Cs₃GdSc₂O₆ in C2/m, monoclinic was studied in r²SCAN (remark: the magnetic order is undecided), where its largest atomic moment equals 6.86 μB, its magnetisation equals 0.40 T and its lead of parallel spins over the best other order equals 0.0 meV per magnetic atom.

YRu₂Zn₂₀ in Fd3̄m, cubic was studied in r²SCAN, where its energy of formation equals -0.20 eV/atom.